DFT results

With r2SCAN+U and HSE06, we obtain for MnInO3 (P63cm) a static k value of 16.0. With r²SCAN, we obtain for monoclinic CuGaSeTe (Cc) a Fröhlich-model mass m* of valence-band holes of 0.35 m₀ and an electron Fröhlich mass of 0.081 m₀. Calculations on orthorhombic silver sesquioxide (Ag2O3) (Fdd2) with r²SCAN yield an average on-site IFC (Ag) of 356 N/m and an average on-site IFC (O) of 198 N/m. Calculations on tetragonal germanium ditelluride (GeTe2) (I-42d) with HSE06 with spin–orbit coupling yield a Seebeck coefficient at zero doping and 300 K with 1/τ(E) ∝ DOS(E) of 398 μV/K, a Seebeck coefficient at zero doping and 600 K with 1/τ(E) ∝ DOS(E) of 95 μV/K and a Seebeck coefficient at zero doping and 900 K with 1/τ(E) ∝ DOS(E) of -6 μV/K.